DFT results

Calculations on molybdenum cobalt boride (MoCo$_{2}$B$_{4}$) (space group Immm, #71) with RPBE + Boltzmann transport (remark: the same calculation in r2SCAN missed its lab check) yield an EMFP at 295 K, ∥ a (ρλ product / phonon-limited resistivity) of 12.1 nm, an EMFP at 295 K, ∥ b (ρλ product / phonon-limited resistivity) of 11.8 nm, a phonon-limited electron mean free path at 295 K along the c axis, calculated as ρλ divided by the phonon-limited resistivity of 13.8 nm, a λ$_{e}$ along a (current-weighted, T = 295 K) of 13.9 nm, a current-weighted electron mean free path along the b axis at 295 K of 13.2 nm and a c-axis electron mean free path at 295 K (current-weighted average) of 14.9 nm.